First-principles data

r2SCAN gives LiCu2PS4 (space group Pmn21) a K_0 of 27 GPa. r2SCAN predicts that HoPd2Si (space group Pnma) has a K_0 of 140 GPa. r2SCAN+rVV10 predicts that TlHg5K9Te5 (space group P4_2/m) has a K_0 of 20 GPa. r2SCAN predicts that Bi2O2S (space group Pnnm) has a K_0 of 57 GPa. r2SCAN predicts that Cd3SrB8O16 (space group P6_3) has a K_0 of 186 GPa. r2SCAN gives KTi3ON3 (space group P4/nmm) a K_0 of 125 GPa. r2SCAN predicts that IrLi2O3 (space group C2/m) has a K_0 of 128 GPa. r2SCAN gives Mg4TiN4 (space group Cmcm) a K_0 of 138 GPa. r2SCAN predicts that Au4CuRb (space group Cmmm) has a K_0 of 81 GPa. r2SCAN predicts that InB4O6 (space group R-3) has a K_0 of 36 GPa. r2SCAN+rVV10 predicts that Zn3Pt (space group I4/mmm) has a K_0 of 158 GPa. r2SCAN+U predicts that CoHf4As6O24 (space group R-3) has a K_0 of 88 GPa. r2SCAN+rVV10 predicts that ordered CaSe0.5S0.5 (space group R3m) has a K_0 of 58 GPa. r2SCAN predicts that Zr2Sc2GeSi2Se (space group Pmmn) has a K_0 of 104 GPa. r2SCAN predicts that KSbO3 (space group R-3) has a K_0 of 77 GPa. r2SCAN predicts that BaZr8Te9 (space group P-6m2) has a K_0 of 84 GPa.